First-principles data

When Ti3Co [Pm-3m] is calculated with RPBE (remark: doubtful: the cell and its end members may not have kept one structure), the energy of mixing from Ti and Co in the Fm-3m structure is -50.03 meV/atom.